Computed values

In4PtRh3 (I4/mmm) was studied in r²SCAN, where its nearest neighbours (Rh–In) equals 2.78 Å and its nearest neighbours (Pt–In) equals 2.80 Å.
ZrFe (Pm-3m) was studied in r²SCAN, where its nearest neighbours (Zr–Fe) equals 2.76 Å.
AlCaYZn (F-43m) was studied in r²SCAN, where its nearest neighbours (Ca–Al) equals 3.15 Å, its nearest neighbours (Ca–Zn) equals 3.15 Å and its nearest neighbours (Y–Zn) equals 3.15 Å.
AtCs3O4 (Imm2) was studied in r²SCAN+rVV10, where its nearest neighbours (At–O) equals 1.94 Å and its nearest neighbours (Cs–O) equals 2.72 Å.
Within r²SCAN, NNb3O7Sr (Cm) is found to have a nearest neighbours (Nb–O) of 1.78 Å, a nearest neighbours (Nb–N) of 1.94 Å and a nearest neighbours (Sr–O) of 2.56 Å.
Within r²SCAN+U, FrCoFeF6 (Imma) is found to have a nearest neighbours (Fe–F) of 1.92 Å, a nearest neighbours (Co–F) of 1.99 Å and a nearest neighbours (Fr–F) of 3.13 Å.
Within r²SCAN, Ge3Sc8SeTe4 (R-3m) is found to have a nearest neighbours (Sc–Ge) of 2.70 Å, a nearest neighbours (Sc–Se) of 2.78 Å and a nearest neighbours (Sc–Te) of 2.94 Å.
Within r²SCAN+rVV10, B2Br8Sr (C2/c) is found to have a nearest neighbours (B–Br) of 1.95 Å and a nearest neighbours (Sr–Br) of 3.09 Å.
Within r²SCAN, FeNbNi4 (F-43m) is found to have a nearest neighbours (Ni–Ni) of 2.32 Å, a nearest neighbours (Fe–Ni) of 2.73 Å and a nearest neighbours (Nb–Ni) of 2.73 Å.
PbC4NH5S2 (P-1) was studied in r²SCAN, where its nearest neighbours (N–H) equals 1.02 Å, its nearest neighbours (H–C) equals 1.08 Å, its nearest neighbours (C–C) equals 1.40 Å, its nearest neighbours (C–S) equals 1.76 Å and its nearest neighbours (N–Pb) equals 2.67 Å.
C24H8 (Cmc2_1) was studied in r²SCAN+rVV10, where its nearest neighbours (C–H) equals 1.09 Å and its nearest neighbours (C–C) equals 1.22 Å.
AgC4Fe3O12 (R32) was studied in r²SCAN+U, where its nearest neighbours (C–O) equals 1.27 Å, its nearest neighbours (Fe–O) equals 2.03 Å and its nearest neighbours (Ag–O) equals 2.47 Å.